Calculated properties

With RPBE, we obtain for the (210) surface of PtBiSe in P213, cubic a surface energy of 0.3 J/m².
Calculations on the (101) surface of B19 IrMo with DFT-r2SCAN yield a surface energy of 3.2 J/m².
Calculations on the (01-12) surface of PtTi3C in R-3c, rhombohedral with DFT-r2SCAN yield a surface energy of 2.4 J/m².
With DFT-r2SCAN, we obtain for the (331) surface of Sn7Pb in P-43m, cubic a surface energy of 0.7 J/m².
Calculations on the (201) surface of GaCsP in C2/m, monoclinic with r2SCAN+rVV10 yield a surface energy of 0.2 J/m².
Calculations on the (021) surface of Hf3ScN4 in Cmmm, orthorhombic with DFT-r2SCAN yield a surface energy of 1.7 J/m².
Calculations on the (103) surface of Fe8Mn in I4/mmm, tetragonal with DFT-r2SCAN yield a surface energy of 2.4 J/m².
With DFT-r2SCAN, we obtain for the (100) surface of PrRu4As12 in Im-3 a surface energy of 1.1 J/m².